amorphous Al2O3 bearing 7.2 fluorine atoms per square nanometer, surface O atom (bonded to Al, and to Si of the adsorbate; level with the adsorbate-free surface's top heavy atom) beside intact adsorbed SiF4, at a coverage of 0.90/nm²
functional: r²SCAN ΔSCF on r²SCAN+rVV10 geometries
remark: its lab check passed, but had no case like this; one small patch, and a learned potential made the glass; the surface is metastable, as it has a lower form; at best metastable, as a reacted form is lower; a bond of the surface opens
core-level O 1s binding energy (from the vacuum level of the adsorbate-free surface, calibrated to one measured line): 538.49 eV
core-level O 1s binding-energy shift (relative to the substrate's own line): 0.77 eV
initial-state part of the O 1s shift (relative to the substrate's own line): -0.12 eV
final-state (screening) part of the O 1s shift (relative to the substrate's own line): 0.89 eV

(101)-oriented α-cristobalite SiO2 with a single-silanol surface concentration of 4.9 × 10¹⁴ cm⁻², surface O atom (bonded to Si, and to Hf of the adsorbate; 0.3 Å below the adsorbate-free surface's top heavy atom) beside the adsorbed product of the step O-HfCl3* + MeOH → O-HfCl2(OMe)* + HCl (earlier: HfCl4 binds at O-H and loses Cl as HCl), at a coverage of 0.61/nm²
functional: PBEsol ΔSCF on r²SCAN+rVV10 geometries
remark: its lab check passed, but had no case like this; the product may have lower forms
core-level O 1s binding energy (from the vacuum level of the adsorbate-free surface, calibrated to one measured line): 537.12 eV
core-level O 1s binding-energy shift (relative to the substrate's own line): -0.82 eV

F-terminated monoclinic HfO2(001) (7.6 bridging F/nm²), surface O atom (bonded to 2 Hf, and to Mo of the adsorbate; 0.3 Å below the adsorbate-free surface's top heavy atom) beside intact adsorbed MoO2Cl2, at a coverage of 0.95/nm²
functional: r²SCAN ΔSCF on r²SCAN+rVV10 geometries
remark: its lab check passed, but had no case like this; one of several forms of this termination; the surface is metastable, as it has a lower form; partly dissociated, with a bond stretched by over 18%
core-level O 1s binding energy (from the vacuum level of the adsorbate-free surface, calibrated to one measured line): 536.99 eV
core-level O 1s binding-energy shift (relative to the substrate's own line): 0.55 eV
initial-state part of the O 1s shift (relative to the substrate's own line): 0.48 eV
final-state (screening) part of the O 1s shift (relative to the substrate's own line): 0.07 eV